Calculated properties

rhombohedral Co$_{6}$MnO$_{8}$ (space group R-3m, No. 166) was studied in PBE (remark: doubtful), where its density of states within about 0.4 eV of the Fermi energy equals 0.982 states/eV per atom and its largest atomic spin magnetic moment equals 2.505 μ_B. Ni6Al7In2 (space group R3) (+2.4% uniaxial strain along [1-100]) was studied in PBE, where its density of states within about 0.4 eV of the Fermi energy equals 0.306 states/eV per atom, its energy difference ΔE with respect to the unstrained lattice equals 4.673 meV per atom and its uniaxial tensile stress (negative in compression) equals 4.155 GPa. Within AM05, CoAgCu (space group P3m1) (+1.5% shear strain between [11-20] and [0001]) is found to have a density of states within about 0.4 eV of the Fermi energy of 0.869 states/eV per atom and a largest atomic spin magnetic moment of 1.618 μ_B. monoclinic SnGe$_{4}$Pb (space group P2$_{1}$, No. 4) was studied in PBEsol, where its density of states within about 0.4 eV of the Fermi energy equals 0.113 states/eV per atom. Within PBE+D3(BJ), trigonal SnReS$_{3}$Se (space group P3m1, No. 156) (-1.5% biaxial strain parallel to (0001)) is found to have a density of states within about 0.4 eV of the Fermi energy of 0.458 states/eV per atom, an energy difference ΔE with respect to the unstrained lattice of 6.268 meV per atom and an average in-plane normal stress (+ tensile, − compressive) of -3.251 GPa. Within LDA, monoclinic SnPt$_{2}$MoS$_{8}$ (space group Cm, No. 8) (remark: doubtful: the average over energy may be far from the value at the Fermi level itself, and can even change the other way) is found to have a density of states within about 0.4 eV of the Fermi energy of 0.324 states/eV per atom. Within PBE, Pd8In3Bi (space group P-6m2) (on the lattice of Ni8In3Bi) is found to have a density of states within about 0.4 eV of the Fermi energy of 0.358 states/eV per atom. Within r²SCAN, FeV4TaO12 (space group Cmmm) (remark: not the ground state) is found to have a density of states within about 0.4 eV of the Fermi energy of 0.404 states/eV per atom, a spin polarization near the Fermi level of 62.45 % and a largest atomic spin magnetic moment of 3.711 μ_B. Within optB88-vdW, hexagonal Ta$_{2}$NbC$_{3}$ (space group P-6m2, No. 187) is found to have a density of states within about 0.4 eV of the Fermi energy of 0.445 states/eV per atom. Within LAK, cubic MnS$_{2}$ (manganese disulphide) (space group Pa-3, No. 205) is found to have a density of states within about 0.4 eV of the Fermi energy of 0.293 states/eV per atom, a spin polarization near the Fermi level of -97.63 % and a largest atomic spin magnetic moment of 1.188 μ_B. In experiments on MnS2 (pyrite, Pa-3), the ordered moment is 5 μB (for Mn). rhombohedral elemental bismuth was studied in PBEsol (remark: doubtful), where its density of states within about 0.4 eV of the Fermi energy equals 0.209 states/eV per atom. Within PBE, monoclinic Ti$_{2}$TaNb$_{3}$N$_{6}$ (space group Cm, No. 8) (+1.2% biaxial strain parallel to (100)) (remark: doubtful: the average over energy may be far from the value at the Fermi level itself, and can even change the other way) is found to have a density of states within about 0.4 eV of the Fermi energy of 0.461 states/eV per atom.